DFT results

| crystal | symmetry | system | theory | work function [eV] |
|---|---|---|---|---|
| TaW2 | - | (10-10) film, about 8 Å thick ({211} on the underlying cubic axes), with Re for the outermost W | vdW-DF-cx | 4.8 |
| ε-Ag3Sn | Pmmn | (100) surface, 7.3 Å film | PBE+D3 | 4.4 |